First-principles data

At the r2SCAN meta-GGA level, the hafnium tin carbide Hf<sub>6</sub>Sn<sub>3</sub>C<sub>4</sub> (space group P-6m2) shows a ΔE<sub>f</sub> of -0.85 eV atom⁻¹. At the r2SCAN meta-GGA level, the cobalt manganese vanadium nitride CoMnV<sub>5</sub>N<sub>7</sub> (space group P3m1) (non-spin-polarized) shows an atomic volume of 8.3 Å³/atom. At the r2SCAN meta-GGA level, ordered W<sub>0.75</sub>Mo<sub>0.25</sub>C (space group P6<sub>3</sub>/mmc) shows a bulk modulus B of 387 GPa. According to r²SCAN+rVV10, SiBAsO<sub>6</sub> (space group P2<sub>1</sub>) has an atomic volume of 11.9 Å³/atom.